First-principles data

When a neutral vacant La site (VLa) in CsCl-type LaTl (32-atom cell) is calculated with vdW-DF3-opt2, the density of states within about 0.4 eV of the Fermi level is 0.906 states/eV per atom.

We ran DFT (PBEsol) on a neutral Si-on-C antisite defect (SiC) (site 3 of 3) in Mo4C3Si (Pmm2) (32-atom cell, from the pure elements) and found that its formation energy is 0.44 eV.

We ran HSE06 hybrid DFT on the (101) surface of Nb5Al3 (I4/mcm) (6.8 Å film) and found that its theoretical band gap is 0.00 eV.

We ran r2SCAN+D3(BJ) on a sheet of ZrTi2SnSe8 (P2/m) (1 layer) and found that its mean distance to the nearest neighbour is 2.593 Å, its height between the outermost atoms is 3.135 Å, its lattice constant a is 6.409 Å and its lattice constant b is 7.413 Å.

When Sc2CoRuC4 (P-4m2) is calculated with HISS, the theoretical band gap is 0.00 eV.

We ran HISS on a neutral Sn-on-Zr antisite (6-fold site) in Zr10NiSnSb4 (C2) (32-atom cell) and found that its density of states within about 0.4 eV of the Fermi level is 0.560 states/eV per atom.

We ran vdW-DF3-opt2 on a (0 0 1)-oriented surface of La2NiAu2 (C2/m) (10.5 Å film) and found that its work function is 3.25 eV.

When the (110) surface of FeCo2Pt5Ni2 (P4/mmm) (7.6 Å film) is calculated with DFT (PBEsol), the density of states within about 0.2 eV of the Fermi level is 1.333 states/eV per atom, the spin polarisation near the Fermi level is -48.27 % and the largest spin moment on one atom is 3.127 μB.

When KTlInTiCl6 (R3) is calculated with HISS, the volume is 30.5 Å³ per atom.

We ran r2SCAN meta-GGA on LaMgPd2Hg (F222) and found that its density of states within about 0.4 eV of the Fermi level is 0.512 states/eV per atom.

We ran DFT (PBEsol) on the (110) surface of CoNi3Al3 (Imm2) (10.5 Å film) and found that its work function is 4.66 eV.

We ran DFT (PBEsol) on a (100) film of Au3SbBi2 (about 14 Å thick ({11-20} on the underlying hexagonal axes), with As for the outermost Bi) and found that its mean distance to the nearest neighbour is 2.734 Å, its height between the outermost atoms is 10.76 Å and its distance from a replaced site to the nearest atom of the rest of the film is 2.580 Å.

We ran r2SCAN meta-GGA on Ga substituting for Sn (site 2 of 2) in Sn3Si5 (P-4m2) (1 in 12) and found that its lattice constant a is 4.113 Å, its lattice constant c is 11.78 Å, its mean distance from the doped site to its 4 nearest neighbours is 2.421 Å and its change in volume per atom is -1.476 %.

We ran PBEsol+D3(BJ) on a substitutional S impurity at the Se site (SSe) (next to 4 La and 1 Se) in LaSe2 (C2/m) (1 in 16) (remark: doubtful: it includes the strain energy of another functional's geometry) and found that its substitution energy is -0.56 eV.

We ran r2SCAN meta-GGA on a neutral vacant La site (VLa) (14-fold site) in La3Cu4P4 (Immm) (33-atom cell) and found that its density of states within about 0.4 eV of the Fermi level is 0.301 states/eV per atom.

When a (1 0 1)-oriented surface of MgYSc4 (P4/mmm) (9.6 Å film) is calculated with DFT (PBEsol), the work function is 3.21 eV.

When a sheet of VCl3 (P-31m) (2 layers) is calculated with PBEsol+SOC, the work function is 5.86 eV.

When a substitutional P impurity at the N site (PN) in Sr2N2I (C2/c) (1 in 12) is calculated with r2SCAN meta-GGA, the substitution energy is 0.04 eV.

We ran MS0 on Y4InSe3 (I4/mmm) and found that its theoretical band gap is 0.00 eV.

When a (1 0 0)-oriented surface of SrSiAs2O8 (C2/m) (7.9 Å film) is calculated with r2SCAN meta-GGA, the surface energy is 2.08 J/m².

When a (0 1 0)-oriented surface of BaI2O6 (C2/c) (7.9 Å film) is calculated with r2SCAN+D3(BJ)-ATM, the ionization energy is 6.97 eV.

We ran r2SCAN+D3(BJ) on Zr2SnS2Se4 (Cm) and found that its lattice constant a is 6.495 Å, its lattice constant b is 3.756 Å, its lattice constant c is 18.22 Å, its density is 5.089 g/cm³, its mean distance to the nearest neighbour is 2.640 Å and its mean distance from Zr to its 6 nearest neighbours is 2.657 Å.

When RbLi2InCl6 (R-3) is calculated with DFT (PBEsol) (remark: without LO-TO splitting), the highest zone-center phonon is 320 cm⁻¹.

We ran rev-vdW-DF2 on a (0 0 1)-oriented surface of Ti2TaMo6 (C2/m) (8.2 Å film) and found that its work function is 3.57 eV.